DFT results

Ti5Si3 (P63/mcm), He_i diffusion, fast axis [001], p(He) = 1 bar, dilute-limit approximation, compound formation neglected by PBEsol + harmonic transition-state theory on rescaled r²SCAN geometries and vibrations (remark: not checked against measurements) => log10 P (permeability in atoms/m/s, T = 100 °C) -17.0, log10 P (permeability in atoms/m/s, T = 400 °C) -1.8, log10 P (permeability in atoms/m/s, T = 800 °C) 5.4